Calculated properties

r2SCAN gives the point defect Mo_Ti in rutile titanium dioxide (net spin moment: 2 μB for charge 0, 3 μB for charge -1, metastable defect configuration for charge 0) (remark: depends on the cell's size; this method missed its lab check) an acceptor ionization energy (1-/0) of 2.01 eV and an E_CBM - E(1-/0) of 0.20 eV. r2SCAN gives the point defect P_i in zinc blende aluminum arsenide (remark: the guest may have taken a host atom's site) a Q_Bader(P), q = +3 of -2.03 e.